Within HSE06 hybrid DFT, VTi3C3N(11-20) surface [R3m] (7.5 Å slab) is found to have a calculated band gap E_g of 0.00 eV.